Simulation summary

With HSE06, we obtain for AlCl3 in No. 12 a calculated energy band gap of 6.93 eV.
Calculations on thio-LISICON Li4GeS4 (using the r²SCAN-relaxed structure) with HSE06 yield a calculated energy band gap of 3.66 eV. Measurements on Li4GeS4 (Pnma) find a band gap of 4.13 eV (orthorhombic).
Calculations on chalcocyanite (CuSO4) with r²SCAN+rVV10 yield a calculated energy band gap of 1.12 eV.
With evGW0, we obtain for monoclinic GaTe in C2/m (on the r2SCAN+rVV10 structure) a calculated energy band gap of 2.03 eV. When it is measured, the band gap is 1.8 eV (layered, 0 K).